{"compound": "gas-phase reaction WCl5 + Si(CH3)(OSiH3)3 → W(CH3)Cl4 + SiCl(OSiH3)3", "system": "second reactant: a molecular model of a methyl; surface modeled: a low-k organosilicate", "method": "transition-state theory with Eckart tunneling on PW6B95-D3(BJ)//ωB97X-D3(BJ)", "remark": "not checked against measurements; strong spin-orbit coupling is left out", "log₁₀ of the rate coefficient in cm³ molecule⁻¹ s⁻¹ at 100 °C in the high-pressure limit": -36.4, "log₁₀ of the rate coefficient in cm³ molecule⁻¹ s⁻¹ at 200 °C in the high-pressure limit": -32.2, "log₁₀ of the rate coefficient in cm³ molecule⁻¹ s⁻¹ at 300 °C in the high-pressure limit": -29.4, "log₁₀ of the rate coefficient in cm³ molecule⁻¹ s⁻¹ at 400 °C in the high-pressure limit": -27.4}
{"compound": "gas-phase silylation reaction TiBr4 + SiH2Cl2 → Ti(SiHCl2)Br3 + HBr", "method": "transition-state theory with Eckart tunneling on r²SCAN-D4//ωB97X-D3(BJ)", "remark": "not checked against measurements", "log₁₀ of the rate coefficient in cm³ molecule⁻¹ s⁻¹ at 100 °C in the high-pressure limit": -40.4, "log₁₀ of the rate coefficient in cm³ molecule⁻¹ s⁻¹ at 200 °C in the high-pressure limit": -34.8, "log₁₀ of the rate coefficient in cm³ molecule⁻¹ s⁻¹ at 300 °C in the high-pressure limit": -31.1, "log₁₀ of the rate coefficient in cm³ molecule⁻¹ s⁻¹ at 400 °C in the high-pressure limit": -28.5}
{"compound": "gas-phase silylation reaction WCl5 + Si2H6 → W(SiH3)Cl4 + SiH3Cl", "method": "transition-state theory with Eckart tunneling on r²SCAN-D4//ωB97X-D3(BJ)", "remark": "not checked against measurements; strong spin-orbit coupling is left out", "log₁₀ of the rate coefficient in cm³ molecule⁻¹ s⁻¹ at 100 °C in the high-pressure limit": -28.9, "log₁₀ of the rate coefficient in cm³ molecule⁻¹ s⁻¹ at 200 °C in the high-pressure limit": -25.9, "log₁₀ of the rate coefficient in cm³ molecule⁻¹ s⁻¹ at 300 °C in the high-pressure limit": -23.9, "log₁₀ of the rate coefficient in cm³ molecule⁻¹ s⁻¹ at 400 °C in the high-pressure limit": -22.5}
{"compound": "the gas-phase reaction HfCpCl3 + HOSiH2OSiH2OH → Hf(OSiH2OSiH2OH)CpCl2 + HCl", "system": "path: proton relay through the neighboring OH; second reactant: a molecular model of a pair of neighbouring silanols; surface modeled: silica", "method": "transition-state theory with Eckart tunneling on PW6B95-D3(BJ)//ωB97X-D3(BJ)", "remark": "not checked against measurements; the direct proton transfer may be lower", "log₁₀ of the rate coefficient in cm³ molecule⁻¹ s⁻¹ at 100 °C in the high-pressure limit": -18.4, "log₁₀ of the rate coefficient in cm³ molecule⁻¹ s⁻¹ at 200 °C in the high-pressure limit": -18.3, "log₁₀ of the rate coefficient in cm³ molecule⁻¹ s⁻¹ at 300 °C in the high-pressure limit": -18.2, "log₁₀ of the rate coefficient in cm³ molecule⁻¹ s⁻¹ at 400 °C in the high-pressure limit": -18.1}
{"compound": "CuI + CH3 → Cu + CH3I (abstraction, gas phase)", "method": "transition-state theory with Eckart tunneling on CCSD(T)//ωB97X-D3(BJ)", "remark": "not checked against measurements; its basis overbinds saddles with such heavy atoms, so the barrier is probably too low", "log₁₀ of the rate coefficient in cm³ molecule⁻¹ s⁻¹ at 100 °C in the high-pressure limit": -17.2, "log₁₀ of the rate coefficient in cm³ molecule⁻¹ s⁻¹ at 200 °C in the high-pressure limit": -16.2, "log₁₀ of the rate coefficient in cm³ molecule⁻¹ s⁻¹ at 300 °C in the high-pressure limit": -15.6, "log₁₀ of the rate coefficient in cm³ molecule⁻¹ s⁻¹ at 400 °C in the high-pressure limit": -15.1}
{"compound": "gas-phase reaction SiCl3(CH2CH2CH3) + Si(OH)2(OSiH3)2 → Si(OH)(OSiH3)2(OSiCl2(CH2CH2CH3)) + HCl", "system": "second reactant: a molecular model of a geminal silanol; surface modeled: silica", "method": "transition-state theory with Eckart tunneling on r²SCAN-D4//ωB97X-D3(BJ)", "remark": "not checked against measurements; part of the path wasn't followed, so the barrier may be higher", "log₁₀ of the rate coefficient in cm³ molecule⁻¹ s⁻¹ at 100 °C in the high-pressure limit": -25.1, "log₁₀ of the rate coefficient in cm³ molecule⁻¹ s⁻¹ at 200 °C in the high-pressure limit": -23.5, "log₁₀ of the rate coefficient in cm³ molecule⁻¹ s⁻¹ at 300 °C in the high-pressure limit": -22.5, "log₁₀ of the rate coefficient in cm³ molecule⁻¹ s⁻¹ at 400 °C in the high-pressure limit": -21.7}
{"compound": "gas-phase abstraction from TaBr5 by atomic hydrogen to form TaBr4 and HBr", "method": "transition-state theory with Eckart tunneling on PW6B95-D3(BJ)//ωB97X-D3(BJ)", "remark": "not checked against measurements; strong spin-orbit coupling is left out", "log₁₀ of the rate coefficient in cm³ molecule⁻¹ s⁻¹ at 100 °C in the high-pressure limit": -10.6, "log₁₀ of the rate coefficient in cm³ molecule⁻¹ s⁻¹ at 200 °C in the high-pressure limit": -10.4, "log₁₀ of the rate coefficient in cm³ molecule⁻¹ s⁻¹ at 300 °C in the high-pressure limit": -10.3, "log₁₀ of the rate coefficient in cm³ molecule⁻¹ s⁻¹ at 400 °C in the high-pressure limit": -10.2}
{"compound": "protonolysis reaction ZrF4(g) + CH3OH(g) → Zr(CH3O)F3(g) + HF(g)", "method": "transition-state theory with Eckart tunneling on r²SCAN-D4//ωB97X-D3(BJ)", "remark": "the same calculation in ωB97M-V missed its lab check on rates; overstated, as the saddle lies below the reactants", "log₁₀ of the rate coefficient in cm³ molecule⁻¹ s⁻¹ at 100 °C in the high-pressure limit": -14.0, "log₁₀ of the rate coefficient in cm³ molecule⁻¹ s⁻¹ at 200 °C in the high-pressure limit": -13.3, "log₁₀ of the rate coefficient in cm³ molecule⁻¹ s⁻¹ at 300 °C in the high-pressure limit": -13.1, "log₁₀ of the rate coefficient in cm³ molecule⁻¹ s⁻¹ at 400 °C in the high-pressure limit": -13.1}
{"compound": "gas-phase ligand exchange between WCl5 and Zn(C2H5)2 to form W(C2H5)Cl4 and Zn(C2H5)Cl", "method": "transition-state theory with Eckart tunneling on PW6B95-D3(BJ)//ωB97X-D3(BJ)", "remark": "not checked against measurements; overstated, as the saddle lies below the reactants; strong spin-orbit coupling is left out", "log₁₀ of the rate coefficient in cm³ molecule⁻¹ s⁻¹ at 100 °C in the high-pressure limit": -12.4, "log₁₀ of the rate coefficient in cm³ molecule⁻¹ s⁻¹ at 200 °C in the high-pressure limit": -13.1, "log₁₀ of the rate coefficient in cm³ molecule⁻¹ s⁻¹ at 300 °C in the high-pressure limit": -13.6, "log₁₀ of the rate coefficient in cm³ molecule⁻¹ s⁻¹ at 400 °C in the high-pressure limit": -13.9}
{"compound": "gas-phase silylation reaction AlF3 + SiH4 → Al(SiH3)F2 + HF", "method": "transition-state theory with Eckart tunneling on PW6B95-D3(BJ)//ωB97X-D3(BJ)", "remark": "not checked against measurements", "log₁₀ of the rate coefficient in cm³ molecule⁻¹ s⁻¹ at 100 °C in the high-pressure limit": -34.0, "log₁₀ of the rate coefficient in cm³ molecule⁻¹ s⁻¹ at 200 °C in the high-pressure limit": -29.4, "log₁₀ of the rate coefficient in cm³ molecule⁻¹ s⁻¹ at 300 °C in the high-pressure limit": -26.3, "log₁₀ of the rate coefficient in cm³ molecule⁻¹ s⁻¹ at 400 °C in the high-pressure limit": -24.1}
{"compound": "the gas-phase ligand exchange SiHCl3 + SiH2Cl2 → SiCl4 + SiH3Cl", "method": "transition-state theory with Eckart tunneling on PW6B95-D3(BJ)//ωB97X-D3(BJ)", "remark": "not checked against measurements", "log₁₀ of the rate coefficient in cm³ molecule⁻¹ s⁻¹ at 100 °C in the high-pressure limit": -39.6, "log₁₀ of the rate coefficient in cm³ molecule⁻¹ s⁻¹ at 200 °C in the high-pressure limit": -34.4, "log₁₀ of the rate coefficient in cm³ molecule⁻¹ s⁻¹ at 300 °C in the high-pressure limit": -30.9, "log₁₀ of the rate coefficient in cm³ molecule⁻¹ s⁻¹ at 400 °C in the high-pressure limit": -28.5}
{"compound": "gas-phase abstraction from MoO2Cl2 by atomic hydrogen to form MoO2Cl and HCl", "method": "transition-state theory with Eckart tunneling on r²SCAN-D4//ωB97X-D3(BJ)", "remark": "not checked against measurements; a lower saddle may exist", "log₁₀ of the rate coefficient in cm³ molecule⁻¹ s⁻¹ at 100 °C in the high-pressure limit": -10.5, "log₁₀ of the rate coefficient in cm³ molecule⁻¹ s⁻¹ at 200 °C in the high-pressure limit": -10.5, "log₁₀ of the rate coefficient in cm³ molecule⁻¹ s⁻¹ at 300 °C in the high-pressure limit": -10.5, "log₁₀ of the rate coefficient in cm³ molecule⁻¹ s⁻¹ at 400 °C in the high-pressure limit": -10.5}
{"compound": "gas-phase ligand exchange between MoOCl4 and Zn(C2H5)2 to form MoO(C2H5)Cl3 and Zn(C2H5)Cl", "method": "transition-state theory with Eckart tunneling on r²SCAN-D4//ωB97X-D3(BJ) (ωB97X-V for some structures)", "remark": "not checked against measurements; overstated, as the saddle lies below the reactants", "log₁₀ of the rate coefficient in cm³ molecule⁻¹ s⁻¹ at 100 °C in the high-pressure limit": -11.6, "log₁₀ of the rate coefficient in cm³ molecule⁻¹ s⁻¹ at 200 °C in the high-pressure limit": -12.4, "log₁₀ of the rate coefficient in cm³ molecule⁻¹ s⁻¹ at 300 °C in the high-pressure limit": -12.9, "log₁₀ of the rate coefficient in cm³ molecule⁻¹ s⁻¹ at 400 °C in the high-pressure limit": -13.2}
{"compound": "homogeneous gas reaction WO2Cl2 + SiH4 → WH(O)(SiH3O)Cl2 (addition route)", "method": "transition-state theory with Eckart tunneling on PBE0-D3(BJ)//ωB97X-D3(BJ)", "remark": "not checked against measurements; may be far slower at low pressure", "log₁₀ of the rate coefficient in cm³ molecule⁻¹ s⁻¹ at 100 °C in the high-pressure limit": -21.6, "log₁₀ of the rate coefficient in cm³ molecule⁻¹ s⁻¹ at 200 °C in the high-pressure limit": -19.8, "log₁₀ of the rate coefficient in cm³ molecule⁻¹ s⁻¹ at 300 °C in the high-pressure limit": -18.7, "log₁₀ of the rate coefficient in cm³ molecule⁻¹ s⁻¹ at 400 °C in the high-pressure limit": -17.8}
{"compound": "gas-phase oxidative-addition pathway from Ni(CO)3 + H2 to NiH2(CO)3", "method": "transition-state theory with Eckart tunneling on CCSD(T)//ωB97X-D3(BJ)", "remark": "the same calculation in ωB97M-V missed its lab check on rates; a large T1 diagnostic; may be far slower at low pressure; its basis overbinds saddles with such heavy atoms, so the barrier is probably too low", "log₁₀ of the rate coefficient in cm³ molecule⁻¹ s⁻¹ at 100 °C in the high-pressure limit": -31.2, "log₁₀ of the rate coefficient in cm³ molecule⁻¹ s⁻¹ at 200 °C in the high-pressure limit": -27.1, "log₁₀ of the rate coefficient in cm³ molecule⁻¹ s⁻¹ at 300 °C in the high-pressure limit": -24.4, "log₁₀ of the rate coefficient in cm³ molecule⁻¹ s⁻¹ at 400 °C in the high-pressure limit": -22.4}
{"compound": "gas-phase reaction CH3CH2SH + Si(CH3)(OSiH3)3 → CH4 + Si(OSiH3)3(SCH2CH3)", "system": "second reactant: a molecular model of a methyl; surface modeled: a low-k organosilicate", "method": "transition-state theory with Eckart tunneling on PBE0-D3(BJ)//ωB97X-D3(BJ)", "remark": "not checked against measurements", "log₁₀ of the rate coefficient in cm³ molecule⁻¹ s⁻¹ at 100 °C in the high-pressure limit": -45.5, "log₁₀ of the rate coefficient in cm³ molecule⁻¹ s⁻¹ at 200 °C in the high-pressure limit": -39.4, "log₁₀ of the rate coefficient in cm³ molecule⁻¹ s⁻¹ at 300 °C in the high-pressure limit": -35.3, "log₁₀ of the rate coefficient in cm³ molecule⁻¹ s⁻¹ at 400 °C in the high-pressure limit": -32.4}